First-principles data

Formula; System; Theory; Remark; Result
unsupported 5-cation-layer HfO2 (-111) slab cleaved from the monoclinic P21/c phase; with 5 adsorbed H2O per face in a 44 Å² surface unit cell; LDA on r2SCAN+rVV10 geometries; "not checked against measurements; some molecules are loosely bound and turn easily; sensitive to the arrangement of H"; magnitude of the difference between its faces' vacuum levels 0.00 eV
unsupported 2-cation-layer ZrO2 (001) slab cleaved from the monoclinic P21/c phase; with 2 adsorbed H2O per face in a 27 Å² surface unit cell; r2SCAN+rVV10; "not checked against measurements; sensitive to the arrangement of H"; "magnitude of the difference between its faces' vacuum levels 0.00 eV; change in ionisation energy from the bare film (from the bulk band edge, mean of both faces) -0.84 eV"